First-principles data

## tetragonal Fe₅B₂Ga (space group I4/mcm), with the lattice vectors of Fe₅B₂Si
r²SCAN results
mean density of states in a window of roughly ±0.4 eV centred on EF: 0.530 states/eV per atom
electron spin polarization in an energy window around EF: -31.64 %
largest single-site spin moment (m_max): 2.426 Bohr magnetons

## Hf3ZrPd4Ge4 (space group Cm), +1% uniaxial strain along [100]
r²SCAN results
mean density of states in a window of roughly ±0.4 eV centred on EF: 0.242 states/eV per atom
energy relative to the unstrained structure: 0.887 meV per atom
σ (uniaxial, tension positive): 1.627 GPa

## cubic PuCd₃ (space group Pm3̄m)
PBEsol+SOC results
remark: not the ground state
mean density of states in a window of roughly ±0.4 eV centred on EF: 2.107 states/eV per atom
largest single-site spin moment (m_max): 5.094 Bohr magnetons
maximum absolute local orbital moment: 2.919 Bohr magnetons

## Ni2P (space group I4/mcm)
AM05 results
mean density of states in a window of roughly ±0.4 eV centred on EF: 0.598 states/eV per atom

## monoclinic NbSTe (space group Cm), P = 3 GPa
optB86b-vdW results
remark: doubtful: the average over energy may be far from the value at the Fermi level itself, and can even change the other way
mean density of states in a window of roughly ±0.4 eV centred on EF: 0.703 states/eV per atom

## orthorhombic Co₇AgCuSn₃ (space group Imm2)
r²SCAN results
mean density of states in a window of roughly ±0.4 eV centred on EF: 0.680 states/eV per atom
electron spin polarization in an energy window around EF: -55.68 %
largest single-site spin moment (m_max): 2.192 Bohr magnetons

## monoclinic ZrVMo₂N₄ (space group P2/m), P2/m ordering, 44% unlike pairs
r2SCAN+rVV10 results
mean density of states in a window of roughly ±0.4 eV centred on EF: 0.457 states/eV per atom

## hexagonal Ga₆IrTeSe (space group P6̄)
LDA results
remark: doubtful
mean density of states in a window of roughly ±0.4 eV centred on EF: 0.332 states/eV per atom

## monoclinic MnIrO₄ (space group P2₁)
r2SCAN+D3(BJ) results
remark: doubtful
mean density of states in a window of roughly ±0.4 eV centred on EF: 0.367 states/eV per atom
electron spin polarization in an energy window around EF: 56.99 %
GH: 35.47 GPa
E_VRH: 90.98 GPa
largest single-site spin moment (m_max): 2.837 Bohr magnetons
polycrystalline Poisson's ratio ν (Hill average): 0.282

## orthorhombic NbCu₂CoAl₂ (space group Pmma), uniaxially strained by +2% along [010], zero transverse strain
PBEsol results
mean density of states in a window of roughly ±0.4 eV centred on EF: 0.594 states/eV per atom
energy relative to the unstrained structure: 2.988 meV per atom
σ (uniaxial, tension positive): 3.887 GPa

## orthorhombic Mn₆B₂Si (space group Immm), under biaxial strain of -0.8% in the (100) plane
r²SCAN results
mean density of states in a window of roughly ±0.4 eV centred on EF: 1.014 states/eV per atom
energy relative to the unstrained structure: 2.278 meV per atom
average of the two in-plane principal stresses (tension taken as positive): -4.751 GPa

## rhombohedral Zr₂WTi₂C₅ (space group R3̄m)
PBEsol results
mean density of states in a window of roughly ±0.4 eV centred on EF: 0.258 states/eV per atom

## LiMoPO (space group Pmma), on the lattice of LiMnPO
PBEsol results
mean density of states in a window of roughly ±0.4 eV centred on EF: 0.584 states/eV per atom

## Sc4CoRu3C8 (space group I-42m), at 1.5 GPa
PBEsol results
mean density of states in a window of roughly ±0.4 eV centred on EF: 0.430 states/eV per atom

## tetragonal MoWSi₄ (space group P4/nmm), under biaxial strain of +2% in the (001) plane
HSE06 results
mean density of states in a window of roughly ±0.4 eV centred on EF: 0.054 states/eV per atom

## TaCu6Al5 (space group Cmmm), +0.8% biaxial strain in the (001) plane
optB86b-vdW results
mean density of states in a window of roughly ±0.4 eV centred on EF: 0.402 states/eV per atom

## tetragonal Ba₂MnPtN (space group P4/mmm), P = 4 GPa
r2SCAN+rVV10 results
remark: doubtful: the average over energy may be far from the value at the Fermi level itself, and can even change the other way
mean density of states in a window of roughly ±0.4 eV centred on EF: 0.302 states/eV per atom

## tetragonal Mn₅Ga₂Sn (space group I4̄m2)
HSE06 results
remark: not the ground state
mean density of states in a window of roughly ±0.4 eV centred on EF: 0.408 states/eV per atom
largest single-site spin moment (m_max): 4.467 Bohr magnetons

## V5S4Se6 (space group P3m1), -3.6% uniaxial strain along [1-100], other dimensions held
rMS-RPBEl results
mean density of states in a window of roughly ±0.4 eV centred on EF: 0.603 states/eV per atom

## hexagonal Ga₂AlN₂Sb (space group P6₃mc), P = 1.5 GPa
r2SCAN+rVV10 results
remark: doubtful
mean density of states in a window of roughly ±0.4 eV centred on EF: 0.177 states/eV per atom

## Sc3Hf2TaIr6 (space group Cmmm)
optB88-vdW results
mean density of states in a window of roughly ±0.4 eV centred on EF: 0.697 states/eV per atom

## Hf2Ta2S5Se3 (space group P3m1), at 1.5 GPa
r2SCAN-L results
mean density of states in a window of roughly ±0.4 eV centred on EF: 0.339 states/eV per atom

## tetragonal Y₂Al₃GaN₆ (space group P4mm), P = 5 GPa
HLE17 results
mean density of states in a window of roughly ±0.4 eV centred on EF: 0.054 states/eV per atom

## SrPdFeAs2 (space group F222), +2.4% uniaxial strain along [001]
WC results
mean density of states in a window of roughly ±0.4 eV centred on EF: 0.556 states/eV per atom
largest single-site spin moment (m_max): 2.505 Bohr magnetons

## Cu3IrCd8 (space group Pm-3m), on the lattice of Cu3IrIn8
PBEsol results
mean density of states in a window of roughly ±0.4 eV centred on EF: 0.406 states/eV per atom

## hexagonal Zr₆GeSb₂ (space group P6̄2m), P6̄2m ordering, 42% unlike pairs
LDA results
mean density of states in a window of roughly ±0.4 eV centred on EF: 0.635 states/eV per atom

## MnFePtNi (space group Pmmm), at 4.5 GPa
BLYP results
mean density of states in a window of roughly ±0.4 eV centred on EF: 0.867 states/eV per atom
largest single-site spin moment (m_max): 3.143 Bohr magnetons

## Ni6CuAgIn4 (space group I4/mmm)
HSE06 results
mean density of states in a window of roughly ±0.4 eV centred on EF: 0.343 states/eV per atom

## GaBAl3O8 (space group Cm)
LAK results
remark: doubtful: the average over energy may be far from the value at the Fermi level itself, and can even change the other way
mean density of states in a window of roughly ±0.4 eV centred on EF: 0.398 states/eV per atom

## orthorhombic YHfPt₆ (space group Amm2)
r²SCAN results
mean density of states in a window of roughly ±0.4 eV centred on EF: 0.462 states/eV per atom
ΔE vs. P4/mmm order: 3.643 meV per atom

## orthorhombic MgCu₂ZnO₄ (space group Pmm2), Pmm2 ordering, 67% unlike pairs
r²SCAN results
mean density of states in a window of roughly ±0.4 eV centred on EF: 0.363 states/eV per atom
relative energy taking the Pmm2 atomic ordering with 100% unlike-species pairs as zero: 30.92 meV per atom

## rhombohedral V₈Ga₄BC₃ (space group R3m)
r²SCAN results
mean density of states in a window of roughly ±0.4 eV centred on EF: 0.510 states/eV per atom